Simulation summary

Crystal & Space group & Case & Theory & CBM depth below vacuum [eV] & observed \\
\hline
(111) lithium oxide surface & Fm-3m & film thickness 10.7 Å & GGA-PBE & 0.99 & - \\
(11-20) CuPt-ordered GaAlAs2 surface & R3m & film thickness 10.2 Å & GGA-PBE & 4.29 & - \\
(001) aluminum arsenide surface & Pa-3 & film thickness 3.5 Å & DFT-LDA & 3.97 & AlAs (zincblende, F-43m): electron affinity = 3.51 eV (298 K) \\
SnGeN2 & Ima2 & (010) surface, 3.8 Å film & GGA-PBE & 4.02 & - \\